DFT results

DFT (LDA) run on ZrV3Si4 (Pm) (remark: doubtful: it includes the strain energy of another functional's geometry) finished: formation energy from the elements = -0.5 eV per atom
PET-OMat-S (machine-learned potential) run on tetragonal NbN (No. 109), biaxially strained by -1% in the (100) plane finished: E(ε) − E(0) = 4.868 meV/atom, ⟨σ∥⟩ (tension positive) = -7.077 GPa